Within r²SCAN+rVV10, the etch step (*Ge)SiH(OH)2 + HF(g) → *GeH + SiHF(OH)2(g) (HF breaking the last Si-Ge back bond) on Ge(111):H (1 H per top Ge) (in-plane cell area of 1.25 nm²) is found to have a change in surface-normal dipole per cell at the TS vs. the pre-reaction surface (outward positive) of 0.14 e Å, a Hirshfeld charge on the reacting Ge atom at the transition state of 0.02 e, a Hirshfeld charge on the reacting Si atom at the transition state of 0.43 e, a Hirshfeld charge on the reacting F atom at the transition state of -0.21 e, a Hirshfeld charge on the reacting H atom at the transition state of 0.02 e and a Δμ_⊥ per cell (outward positive, post-step minus pre-step surface, any gas product gone) of 0.23 e Å. Within r²SCAN ΔSCF on r²SCAN+rVV10 geometries, a Si atom (bonded to 2 C and 2 Cl) of intact adsorbed SiMe2Cl2 on clean Rh(111) (coverage = 1.01/nm2) (remark: not checked against measurements; at best metastable, as a reacted form is lower) is found to have a core-level Si 2p3/2 binding-energy shift (relative to Si bonded to 2 C and 2 Cl in gaseous SiMe2Cl2, after adding the adsorbate-free surface's work function) of -0.65 eV, an initial-state part of the Si 2p3/2 shift (relative to Si bonded to 2 C and 2 Cl in gaseous SiMe2Cl2, after adding the adsorbate-free surface's work function) of 1.54 eV and a final-state (screening) part of the Si 2p3/2 shift (relative to Si bonded to 2 C and 2 Cl in gaseous SiMe2Cl2, after adding the adsorbate-free surface's work function) of -2.19 eV. Within DD-r²SCAN, La_Al–La_Al in α-aluminum oxide (R-3c, no. 167) (global-minimum configuration found for each charge state) (remark: not checked against measurements) is found to have a (+1/0) donor level above the valence band of 2.03 eV, a pressure coefficient of ε(+1/0) − E_V of -1 meV/GPa and a pressure dependence of the (+1/0) level depth below E_C, d(E_C − E_T)/dP of 52 meV/GPa. Within r²SCAN+rVV10//rev-vdW-DF2, atomic H adsorbed on Si-terminated NiSi2(111) precovered with 15.6 Ni per nm² (1.15 nm² cell) (remark: the same calculation in rev-vdW-DF2 missed its lab check on clean surfaces) is found to have a formation energy with H2(g) as the reference state of -0.08 eV and a ΔE_ads relative to the clean surface (positive = weaker adsorption) of 0.34 eV. Within HSE06-D3(BJ)//r²SCAN+rVV10, the etch step *SnF + HF(g) → *SnF-F + H (on 1 O) (HF splitting its H-F bond; once the site has reacted with 1 HF) on pristine rutile SnO2(110) (in-plane cell area of 1.29 nm²) (remark: not checked against measurements; a barrierless path may exist; a higher saddle may lie on the way; sensitive to the slab's thickness) is found to have a forward barrier from the adsorbed state of 0.85 eV, an energy of the transition state with respect to the infinitely separated reactants of -0.20 eV and a backward activation energy E_a,b of 0.14 eV. Within DFT-r2SCAN, ZnO:Bi (P6_3mc, N_Bi = 5.9×10²⁰ cm⁻³, substitutional on 1.39% of the Zn sublattice) (non-SOC calculation, ordered array of neutral impurities, host at its undoped r2SCAN lattice constants) (remark: not checked against measurements) is found to have an Ω_cell × rms electron–dopant matrix element M_kk′ for k and k′ 0.40 Å⁻¹ apart at 0.54 eV from the band edge of 160 eV Å³. Within r²SCAN+rVV10 on rescaled r²SCAN geometries, nitrogen trapped by the molybdenum vacancy in Mo2C (dimolybdenum carbide) (Pbcn, no. 60) (remark: not checked against measurements; the lowest interstitial has a host atom off its site, which may take a high barrier to reach; in the undisturbed crystal it would dissolve less, bind to vacancies more strongly and perhaps move faster) is found to have a log₁₀(N_vac/N_host) for a trapped N fraction of 0.5 at T = 100 °C of -13.8, a log₁₀(N_vac/N_host) for a trapped N fraction of 0.5 at T = 400 °C of -7.7 and a log₁₀(N_vac/N_host) for a trapped N fraction of 0.5 at T = 800 °C of -4.8. A Zn atom (neighbours O at 1.90, 2.17 and 2.17 Å; H at 1.57 Å; nearest metal Zn at 2.82 Å; 1.57 Å from the defect) at interstitial H (charge -1; as H on metal; nearest metals Zn at 1.6 Å, Zn at 1.8 Å, Ga at 2.5 Å, Zn at 3.1 Å and In at 3.2 Å) in amorphous InGaZnO_x (In/Ga/Zn molar ratio 1/3/6) was studied in HSE06 on r²SCAN geometries (remark: such values missed their lab check; a learned potential made the glass; usually not the lowest form at this charge; the sign means little, as η is near 1), where its nuclear quadrupole coupling constant C_Q of ⁶⁷Zn equals -44.8 MHz and its asymmetry parameter η of the electric field gradient tensor equals 0.85.